First-principles data

bare monoclinic HfO2(-111), C atom (bonded to O and Co, and to O of the surface) of intact adsorbed dicobalt hexacarbonyl tert-butylacetylene, coverage 0.76 per nm² / r²SCAN on r²SCAN+rVV10 geometries (remark: at best metastable, as a reacted form is lower) / ground-state partial charge on C from Bader analysis: 1.33 e
monoclinic O2Zr in P21/c, monoclinic, Zn substituting for Zr (ZnZr), charge -1, spin 1/2, about C1 symmetry, nucleus: O with 1 Zn at 2.00 Å and 2 Zr at 2.02 to 2.08 Å, 2.72 Å from the atom with the most spin / HSE06 (remark: this charge is never the stable one) / site-projected net spin of p character (PAW sphere): 0.031 electrons
p-OSG (SiCOH) with 2 CH3 per 3 Si (cell composition Si27C18O45H54), one NO molecule, at one cell's bottleneck, centred 2.66 Å from the nearest atom of the undisturbed glass, closest contact N to H 2.71 Å, at the transition state / r²SCAN+rVV10 (remark: the glass is a bond-switching model; the search can miss sites where the gas takes an electron or reacts; the top is approximate, as no saddle converged) / harmonic vibrational frequency of the guest's highest mode with the glass atoms frozen: 1990 1/cm / 2nd highest harmonic frequency of the guest (host atoms fixed): 80 1/cm / ω_harm of the guest (3rd highest mode, fixed host): 70 1/cm / 4th largest harmonic wavenumber of the guest species with the host immobilized: 50 1/cm
ZnO in the flat-layer P6_3/mmc-type hexagonal structure (planarity imposed), 25% of cation sites occupied by Be, clamped to the wurtzite phase's (0001) plane at +1% biaxial strain, one quasi-random Zn36Be12O48 cell / r²SCAN+rVV10 (remark: not checked against measurements) / energy referenced to the wurtzite film: 206.1 meV per formula unit
Si-I, substitutional Pt neighboring substitutional Zn (PtSi–ZnSi), charge -1, spin 1/2, about Cs symmetry, nucleus: Pt with 3 Si at 2.32 to 2.34 Å and 1 Zn at 2.54 Å, part of the defect and with the most spin / DD-PBE0 on HSE06 geometries (remark: sensitive to the k-mesh) / Voronoi spin population of the atom: 0.205 electrons
clean (110)-oriented GaAs surface, surface Ga atom (bonded to 3 As, and to N of the adsorbate; 0.4 Å below the adsorbate-free surface's top heavy atom) beside intact adsorbed HNMe2, coverage 0.74 per nm² / HSE06 ΔSCF on r²SCAN+rVV10 geometries (remark: its lab check passed, but had no case like this) / Ga 2p3/2 core-level shift with respect to the substrate line: 0.07 eV
SiHCl3 on Si-terminated Mo3Si(110) with 5.9 I atoms per nm² preadsorbed, 1.35 nm² cell / r²SCAN+rVV10//rev-vdW-DF2 (remark: the same calculation in rev-vdW-DF2 missed its lab check on clean surfaces) / adsorption energy, with more negative values meaning stronger binding: -0.33 eV
the reaction Co(CH2CHCH2)(CO)3* → Co(CH2CHCH)(CO)3* + H* on Co/Si-terminated CoSi(100) precovered with 6.4 Cl per nm², 1.56 nm² cell / r²SCAN+rVV10//rev-vdW-DF2 (remark: the same calculation in rev-vdW-DF2 missed its lab check on clean surfaces' barriers; the barrier may be too high, as the path starts above the reactants' lowest state; the surface itself rearranges; the layer rearranges into a higher form than its reference, and a lower one may exist; the slab's lower magnetic state isn't used) / transition-state destabilisation relative to the clean surface, both energies referenced to the gas (positive = less stable): 1.69 eV